DFT results

[PBE] monoclinic ZrTaNbGa9 (Cm): near-Fermi-level density of states (DOS, window half-width ≈ 0.4 eV) = 0.220 states/eV per atom
[PBEsol] Sm-type lithium metal, neutral single vacancy (VLi) (site 1 of 2), 48-site supercell: near-Fermi-level density of states (DOS, window half-width ≈ 0.4 eV) = 0.466 states/eV per atom
[r²SCAN+rVV10] tetragonal ThRh2Si2 (I4/mmm), bismuth on the silicon site (BiSi), 1 out of 10: near-Fermi-level density of states (DOS, window half-width ≈ 0.4 eV) = 0.528 states/eV per atom
[revTPSS] LiNbO3-type InFeO3 (R3c), Cd substituting for Fe, 12.5% Cd (remark: not the ground state): near-Fermi-level density of states (DOS, window half-width ≈ 0.4 eV) = 0.195 states/eV per atom, spin polarisation near the Fermi level = 54.85 %, total spin moment ms of the cell = 34 μ_B, largest local magnetic moment (spin contribution) = 4.024 μ_B
[LAK] trigonal TaWSe2Te2 (P3m1), +2% biaxial strain in the (0001) plane (remark: doubtful): near-Fermi-level density of states (DOS, window half-width ≈ 0.4 eV) = 0.374 states/eV per atom
[PBEsol] tetragonal ordered Hf0.75Zr0.25N (P4/mmm): near-Fermi-level density of states (DOS, window half-width ≈ 0.4 eV) = 0.310 states/eV per atom
[r2SCAN] HfTi2N3 (I4/mmm), Mo substituting for Hf, 1 in 5: near-Fermi-level density of states (DOS, window half-width ≈ 0.4 eV) = 0.381 states/eV per atom
[PBEsol] Al3In (I4/mmm), Pb substituting for In, 1 in 9 (remark: doubtful): near-Fermi-level density of states (DOS, window half-width ≈ 0.4 eV) = 0.391 states/eV per atom
[PBE] orthorhombic nickel trialuminide (Cmmm): near-Fermi-level density of states (DOS, window half-width ≈ 0.4 eV) = 0.437 states/eV per atom
[rVV10] cubic WIr2 (Fd-3m): near-Fermi-level density of states (DOS, window half-width ≈ 0.4 eV) = 1.131 states/eV per atom
[PBE] tetragonal KIn2Ga2 (I4/mmm), neutral potassium on the indium site (KIn), 25-site supercell: near-Fermi-level density of states (DOS, window half-width ≈ 0.4 eV) = 0.330 states/eV per atom
[r²SCAN+D3(BJ)] orthorhombic In3GaSbBi3 (Pmm2), tin on the indium site (SnIn) (site 2 of 3), 16.7% Sn-doped: near-Fermi-level density of states (DOS, window half-width ≈ 0.4 eV) = 0.291 states/eV per atom
[PBE] tetragonal Nb4CoSi (P4/mcc), aluminum on the silicon site (AlSi), 1 out of 4: near-Fermi-level density of states (DOS, window half-width ≈ 0.4 eV) = 0.907 states/eV per atom
[LAK] monoclinic Mg5Al3 (C2), cadmium on the magnesium site (CdMg) (site 3 of 3), 5% Cd-doped: near-Fermi-level density of states (DOS, window half-width ≈ 0.4 eV) = 0.380 states/eV per atom
[PBEsol] rhombohedral CuBiO3 (R-3c): near-Fermi-level density of states (DOS, window half-width ≈ 0.4 eV) = 0.628 states/eV per atom
[PBE] tetragonal Co3NiSi8 (I4/mmm), neutral vacant cobalt site (VCo) (site 2 of 2), 24-site supercell: near-Fermi-level density of states (DOS, window half-width ≈ 0.4 eV) = 0.255 states/eV per atom
[PBE] orthorhombic pentatantalum trisilicide (Fmmm), germanium on the silicon site (GeSi) (9-fold site), 1 out of 12: near-Fermi-level density of states (DOS, window half-width ≈ 0.4 eV) = 0.347 states/eV per atom
[PBEsol] monoclinic Pt4Ni4Ge3Si5 (Pm), iron on the nickel site (FeNi) (next to 4 Pt and 6 Si), 1 out of 8: near-Fermi-level density of states (DOS, window half-width ≈ 0.4 eV) = 0.279 states/eV per atom
[WC] skutterudite NiSb3: near-Fermi-level density of states (DOS, window half-width ≈ 0.4 eV) = 0.517 states/eV per atom
[PBEsol] trigonal CsKNa8Ba2 (P3m1): near-Fermi-level density of states (DOS, window half-width ≈ 0.4 eV) = 0.755 states/eV per atom, formation energy referenced to the P-6m2 phases of KNa4Ba and CsNa4Ba = 0.147 meV per atom
[PW91] PtGe2 (Pnnm), under +1% of biaxial strain in the (100) plane: near-Fermi-level density of states (DOS, window half-width ≈ 0.4 eV) = 0.402 states/eV per atom
[r2SCAN] B1 silicon carbide, aluminum on the silicon site (AlSi), 12.5% Al-doped: near-Fermi-level density of states (DOS, window half-width ≈ 0.4 eV) = 0.175 states/eV per atom
[PBE] MoWPt3Au3 (I4mm): near-Fermi-level density of states (DOS, window half-width ≈ 0.4 eV) = 1.495 states/eV per atom, formation energy referenced to the P4mm phases of Mo2Pt3Au3 and W2Pt3Au3 = -1.583 meV per atom
[LDA] Sr (Im-3m): near-Fermi-level density of states (DOS, window half-width ≈ 0.4 eV) = 1.174 states/eV per atom